Simulation summary

Formula	Space group	Method	Cohesive energy from auxiliary-field quantum Monte Carlo [eV/atom]	Relative correlation contribution to the cohesive energy [%]
Cd2BaCl6	P-31m, #162	AFQMC on cohesion (with the RPA's size correction)	3.235	25
Ba2Mg(BO3)2	R-3m	AFQMC on cohesion (with the RPA's size correction)	6.15	30
MgGa2Te2S2	R-3m	AFQMC on cohesion (with the RPA's size correction)	3.512	40
BiNaSe2	R-3m, #166	AFQMC on cohesion (with the RPA's size correction)	3.04	57.7
chalcopyrite BeSiAs2	-	AFQMC on cohesion (with the RPA's size correction)	3.85	43
Mg2WO5	Cmcm	AFQMC on cohesion (with the RPA's size correction)	5.792	40
BiYCaSe4	P2/m, #10	AFQMC on cohesion (with the RPA's size correction)	4.29	40
Ga3BN4	Cm, #8	AFQMC on cohesion (with the RPA's size correction)	4.87	44.3
MgPbO3	R3c, #161	AFQMC on cohesion (with the RPA's size correction)	4.50	47.9
AlGeO3	P-31m, #162	AFQMC on cohesion (with the RPA's size correction)	5.69	34.6
Mg5SeS4	R-3m	AFQMC on cohesion (with the RPA's size correction)	3.94	32
GaSiO3	P-31m, #162	AFQMC on cohesion (with the RPA's size correction)	5.69	34.3
In2CdSiAs4	I-42m, #121	AFQMC on cohesion (with the RPA's size correction)	3.113	52
ordered Ga0.25Al0.75N	Pm, #6	AFQMC on cohesion (with the RPA's size correction)	5.54	36
BeCu2GeS4	I-42m, #121	AFQMC on cohesion (with the RPA's size correction)	4.005	45
ilmenite-type magnesium metagermanate	R-3, #148	AFQMC on cohesion (with the RPA's size correction)	5.168	38